Computed values

At the r2SCAN level, Ge at the Mo(110)/TaN(0001) coincidence interface with Ta-terminated WC-type TaN (one impurity atom per 1.05 nm², near-coincidence match of 15:14 surface cells, in-plane rotation 0.4°, misfit accommodated by straining TaN 1.4% and -0.7%) (remark: this method missed its lab check; an idealized interface, with no sites tried inside the TaN; the host has moments that may be an artifact) shows a free-surface minus interface segregation energy per solute atom (Rice-Wang, negative = embrittling), with the solute on the Mo fracture surface of -1.21 eV and a change in ideal work of separation per area, solute remaining on the Mo surface of -0.18 J/m². At the HSE06 on r2SCAN geometries level, MgZnO2 (Pmc21) with Ce replacing 6.25% of the Zn atoms, i.e. 1.3×10²¹ Ce atoms per cm³ (atomically ordered alloy, neutral dopants on a regular lattice, r2SCAN cell of the dopant-free crystal, SOC off) (remark: not checked against measurements) shows a rigid-band EF − E_CBM of the pure host at equal electron concentration of 1.103 eV and a D(EF) for rigid bands of the pure host at matched electron density of 2.2e+21 per eV per cm³. According to HSE06, the complex formed by O-site S and an interstitial H atom in α-quartz SiO2 [P3221, #154] (net magnetization 1 μB (q = +2), 0 μB (q = +1), metastable geometry for q = +1) (remark: the same atoms are lower as another defect; the pair isn't bound at some charges) has a total mass-weighted distortion ΔQ (+2/+1) of 2.84 amu^½ Å and a largest shift in atomic position between the relaxed +2 and +1 charge states of 0.21 angstrom. According to r2SCAN on HSE06 geometries, the complex formed by Ge-site Hf and an O-site vacancy in hexagonal GeO2 (charge +1, spin 1/2, about C1 symmetry, nucleus: Ge with 3 O at 1.77 to 1.78 Å, with the most spin) (remark: this charge is never the stable one) has a ⁷³Ge quadrupolar coupling constant of -9.33 MHz and an integrated spin magnetization in the atom's Voronoi volume of 0.600 electrons.